Compound; Space group; Theory; RPA surface energy [J m-2]
LaNi₂In₂; C2/m; RPA on RPBE's orbitals, for r2SCAN+rVV10's lowest face; 1.10
Sc₂OsAl; P4/mmm; RPA on RPBE's orbitals, for r2SCAN+rVV10's lowest face; 1.57
TiZnAl₂; P4/mmm; RPA on RPBE's orbitals, for r2SCAN's lowest face; 1.66
full-Heusler Ni₂ZrGa; -; RPA on RPBE's orbitals, for r2SCAN's lowest face; 1.87